Calculated properties

r2SCAN+D3(BJ) run on Ag2GaBSe3S (P1) finished: effective mass of electrons = 0.17 m_e
HSE06 run on MgSnCl6 (R-3) finished: effective mass of electrons = 0.70 m_e
LDA run on BeZnSnSiAs4 (I-4) finished: effective mass of electrons = 0.28 m_e
PBEsol run on Cu2CdSiS2TeSe (P1) finished: effective mass of electrons = 0.11 m_e
r2SCAN+D3(BJ)-ATM run on LiLa2TaS4O2 (P1) finished: effective mass of electrons = 0.95 m_e
r2SCAN run on Cd3PBr2Cl (Pm) finished: effective mass of electrons = 0.23 m_e
r2SCAN run on MgZn5S6 (Pmm2) finished: effective mass of electrons = 0.21 m_e
r2SCAN run on AgGaSTe (I212121) finished: effective mass of electrons = 0.13 m_e
r2SCAN+D3(BJ) run on HfSnS3Se (Pm) (remark: doubtful: the gap is so narrow that the bands may be inverted) finished: effective mass of electrons = 0.39 m_e
optB88-vdW run on Ca4N2HI (R-3m) finished: effective mass of electrons = 0.77 m_e
MS0 run on AgAl2AsSe2 (I-4m2) finished: effective mass of electrons = 0.19 m_e
mBJ run on ScPdAs (F-43m) (remark: doubtful) finished: effective mass of electrons = 1.21 m_e
PBEsol+D3(BJ) run on Be2HgZnTe4 (P3m1) finished: effective mass of electrons = 0.10 m_e
HSE06 run on NaCdP (F-43m) finished: effective mass of electrons = 0.07 m_e
r2SCAN run on Rb2K2BeAsP (R3m) finished: effective mass of electrons = 0.30 m_e
r2SCAN+D3(BJ) run on KNa2H3 (Immm) finished: effective mass of electrons = 0.76 m_e
vdW-DF3-opt2 run on CsNaMgSe2 (I-4m2) finished: effective mass of electrons = 0.23 m_e
HSE06 run on RbAsSe3 (Immm) finished: effective mass of electrons = 0.78 m_e
r2SCAN run on Tl3TaTe4 (I-43m) finished: effective mass of electrons = 0.58 m_e
rVV10 run on HfZrSnS6 (Cm) finished: effective mass of electrons = 0.62 m_e
r2SCAN run on AlIn3Ga2As2P4 (C2) finished: effective mass of electrons = 0.10 m_e
r2SCAN run on Ba2YK5S6 (C2/m) finished: effective mass of electrons = 0.55 m_e
PBEsol+D3(BJ) run on Zn4SSeTe2 (P3m1) finished: effective mass of electrons = 0.13 m_e
BLYP run on K2PdS3 (C2/m) (remark: doubtful) finished: effective mass of electrons = 2.45 m_e
r2SCAN run on LiRhS2 (R-3m) finished: effective mass of electrons = 0.74 m_e
r2SCAN+D3(BJ) run on Sr2Ca4P3At3 (C2/m) (remark: doubtful) finished: effective mass of electrons = 0.48 m_e
PBEsol+D3(BJ) run on LuCaPO (R-3m) finished: effective mass of electrons = 1.60 m_e
r2SCAN run on Fr4BiAsSb4 (Fmm2) (remark: doubtful) finished: effective mass of electrons = 1.56 m_e
r2SCAN+D3(BJ) run on Sr2SiGeN4 (I-4) (remark: doubtful) finished: effective mass of electrons = 1.36 m_e
r2SCAN run on ordered Mg0.8Zn0.2Te (R3m) finished: effective mass of electrons = 0.19 m_e
r2SCAN run on Ga2Al3P4As (Imm2) (remark: doubtful) finished: effective mass of electrons = 0.37 m_e
PBEsol run on Mg2CdZnSe4 (I-42m) finished: effective mass of electrons = 0.13 m_e